HSE06 hybrid DFT run on Cr8N (P4_2/mnm, #136) finished: density of states within about 0.4 eV of the Fermi energy = 0.560 states/eV per atom
r2SCAN meta-GGA run on Ag6InSb (Pmm2, #25) finished: density of states within about 0.4 eV of the Fermi energy = 0.269 states/eV per atom